{"formula": "H⁻ production by DEA to gas-phase AlH(AsH3) with Al(AsH3) as the neutral fragment", "xc": "PBE0-D3(BJ)//ωB97X-D3(BJ)", "remark": "not checked against measurements; the neutral has a lower form", "thermodynamic energy threshold E_thr at 0 K [eV]": 2.24}
{"formula": "NiSi(010) (clean surface, Pnma indexing, b = shortest axis)", "case": "surface Ni atom (bonded to 4 Si, and to Xe of the adsorbate; 0.1 Å above the adsorbate-free surface's top heavy atom) beside reacted XeF2 (split into Xe (on Ni) and 2 × F (on Si)), adsorbed at a surface density of 0.89 × 10¹⁴ per cm²", "xc": "r2SCAN+rVV10", "remark": "the thin slab distorts; the surface is metastable, as it has a lower form; other products may be lower", "minimum Ni–Si bond length [Å]": 2.21, "Ni-Si bond length (max) [Å]": 2.35, "surface–adsorbate Ni–Xe bond length [Å]": 2.91}
{"formula": "wurtzite GaN doped with 8.33% Yb on the cation sites", "case": "zero stress, one Ga44Yb4N48 special quasirandom structure (SQS), single-domain", "xc": "DFT-PBEsol", "remark": "not checked against measurements", "elastic stiffness constant C11 [GPa]": 310, "elastic stiffness constant C12 [GPa]": 129, "elastic stiffness constant C13 [GPa]": 104, "elastic stiffness constant C33 [GPa]": 320, "elastic stiffness constant C44 [GPa]": 83}
{"formula": "p(2×2) asymmetric-dimer structure of clean Ge(100)", "case": "methylsilane adsorbed, A = 1.28 nm² per cell", "xc": "transition-state theory on rev-vdW-DF2//r2SCAN+rVV10", "remark": "this method missed its lab check on desorption", "kB T² d ln k_des/dT for molecular desorption at 250 °C [eV]": 0.32, "common logarithm of k_des in s⁻¹ for the molecularly adsorbed species leaving intact at 150 °C": 11.6, "common logarithm of k_des in s⁻¹ for the molecularly adsorbed species leaving intact at 250 °C": 12.4, "common logarithm of k_des in s⁻¹ for the molecularly adsorbed species leaving intact at 350 °C": 12.9, "common logarithm of k_des in s⁻¹ for the molecularly adsorbed species leaving intact at 450 °C": 13.2}
{"formula": "P42/nmc tetragonal Hf0.5Zr0.5O2, Y on 6.25% of cation sites, compensating O vacancies on 1.56% of O sites", "case": "epitaxially strained to the (111) plane of the polar phase at +3% biaxial strain, in its own lowest-energy orientation, single Hf15Zr15Y2O63 SQS", "xc": "DFT (LDA)", "remark": "the same calculation in r2SCAN+rVV10 missed its lab check; the tetragonal cell is distorted, and is tetragonal only on average", "energy referenced to the polar Pca21 film [meV per formula unit]": -18.7}
{"formula": "N_O in amorphous In-Ga-Zn-O (In:Ga:Zn = 3:1:2)", "case": "O site, original bond lengths 1.95 Å (Ga) and 2.08, 2.19, 2.27 Å (In)", "xc": "DD-PBE0", "remark": "a learned potential made the glass; not checked against measurements, and a related check on crystals missed; a single hole may be bound too weakly; one site in one model", "donor ionization energy (+/0) [eV]": 0.46, "charge-state transition level (0/−) under the CBM [eV]": 1.34, "charge-state transition level (+/0) referenced to the VBM [eV]": 2.56, "acceptor ionization energy (0/−) [eV]": 1.68}
{"formula": "aqueous reaction HOOCCOOH + Si(OH)3(OAl(OH)2(H2O)) → Al(OH)2(OC(O)(C(O)(OH)))(H2O) + Si(OH)4", "case": "1 M undissociated species in pure water, implicit solvent only", "xc": "ωB97M-V/C-PCM//B3LYP-D4", "remark": "checked against only a few measurements", "G(products) − G(reactants) at 25 °C [kJ/mol]": -3.0}
{"formula": "rutile TiO2 with 1 Ge for Ti in 8 formula units", "case": "(001) film at 0% biaxial strain, space group C2/m", "xc": "DFT-PBEsol", "remark": "not checked against measurements", "calculated energy gap [eV]": 1.9}
{"formula": "B at the Σ5 (310)[001] symmetric tilt grain boundary in bcc Mo", "case": "interstitial, 6.37 solute atoms per nm²", "xc": "DFT-r2SCAN", "remark": "the solute changed the boundary's structure", "minimum B-Mo distance [Å]": 2.30, "net Bader charge of the B solute atom [e]": -1.09, "change in grain boundary normal expansion with respect to the clean boundary [Å]": 0.21}
{"formula": "ZrAl3", "sg": "I4/mmm", "case": "(101) surface, outer planes as cut: Al/Al/Zr/Al at depths of 0.0/0.5/1.0/1.5 Å, axes: 4.0 × 4.0 × 17.3 Å", "xc": "RPBE//rev-vdW-DF2", "remark": "not checked against measurements", "surface energy γ (at mid-range chemical potentials) [J m-2]": 1.5}
{"formula": "the gas-phase reaction Rh(iPr-amd)(CO)2 + NH3 → Rh(NH2)(CO)2 + HiPr-amd", "case": "iPr-amd: N,N'-diisopropylacetamidinato", "xc": "r2SCAN-D4//PBE0-D3(BJ)", "remark": "not checked against measurements; the saddle lies below the separated products; the barrier from the reactants' complex may be much higher", "apparent enthalpy barrier of the single step at 298 K, relative to infinitely separated reactants [kJ/mol]": -1.0}
{"formula": "ordered In0.25Al0.75P", "sg": "P-43m, cubic", "case": "substitutional Ag on the Al site, ordered alloy", "xc": "DFT-r2SCAN", "closest silver–phosphorus distance, charge state +1 [Å]": 2.45, "off-centre displacement of the Ag atom at charge +1 [Å]": 0.09, "closest silver–phosphorus distance, charge state -1 [Å]": 2.47, "off-centre displacement of the Ag atom at charge -1 [Å]": 0.01, "closest silver–phosphorus distance, charge state -2 [Å]": 2.48, "off-centre displacement of the Ag atom at charge -2 [Å]": 0.01}